Computed values

Compound; Space group; Case; Functional; Remark; Result
Cd10SSe5Te4; P1, No. 1; I dopant on a Te site (ITe) (site 1 of 4), 1 in every 8 substituted; DFT-r2SCAN; -; "lattice constant a 4.455 Å; lattice constant b 7.714 Å; lattice constant c 18.40 Å; mean distance from the doped site to its 4 nearest neighbours 3.041 Å; change in volume per atom 1.173 %"
Hf4CN3; P-3m1, No. 164; -; DFT-r2SCAN; -; "lattice constant a 3.167 Å; lattice constant c 10.92 Å; density 13.45 g/cm³; mean distance to the nearest neighbour 2.261 Å; shortest distance between two atoms 2.257 Å"
Ba2Ag3Al4Sn; C222, No. 21; -; DFT-r2SCAN; -; "lattice constant a 6.490 Å; lattice constant b 6.528 Å; lattice constant c 11.44 Å"
Pt2PdGe; Fmmm, No. 69; -; DFT-r2SCAN; -; "lattice constant a 7.705 Å; lattice constant b 7.802 Å; lattice constant c 8.037 Å"
Ba2Al4Si3Ge; P-4m2, No. 115; -; DFT-r2SCAN; -; "lattice constant a 4.717 Å; lattice constant c 9.995 Å"
tetragonal potassium niobate; -; F dopant on an O site (FO) (next to 2 Nb), 1 in every 24 substituted; DFT-r2SCAN; doubtful: the cells may differ in a second way, such as a distortion that only some of them made, so their differences needn't come from the stated change; "lattice constant a 4.033 Å; lattice constant c 3.978 Å; mean distance from the doped site to its 2 nearest neighbours 2.231 Å"
MoPO5; P4/n, No. 85; N dopant on an O site (NO) (1-fold site), dopant: N, 5%; DFT-r2SCAN; -; "lattice constant a 6.247 Å; lattice constant c 4.212 Å; mean distance from the doped site to its nearest neighbour 1.658 Å; change in volume per atom 0.790 %"
thallium aluminum molybdate; P-3m1, No. 164; -; DFT-r2SCAN; -; "lattice constant a 5.566 Å; lattice constant c 7.362 Å"